Calculated properties

1. CsZr<sub>6</sub>Se<sub>8</sub> (Pmm2, No. 25): r2SCAN meta-GGA formation energy -1.51 eV/atom
2. Pr<sub>10</sub>H<sub>3</sub>(SeH)<sub>3</sub>Se<sub>12</sub> (P6<sub>3</sub>/m, No. 176): r2SCAN meta-GGA atomic volume 23.0 A^3/atom
3. Pb2Y15In15O48 (P1), (11-1) surface: r2SCAN meta-GGA E<sub>surf</sub> 1.25 J/m^2
4. Zr2GeSi3 (Amm2): r2SCAN meta-GGA formation energy -0.65 eV/atom